Computed values

crystal	symmetry	theory	enthalpy of formation [eV/atom]
Cs2HgSnTe4	I-42m	r2SCAN+rVV10	-0.7
Li3Fe2O5	C2/m	r2SCAN meta-GGA	-1.9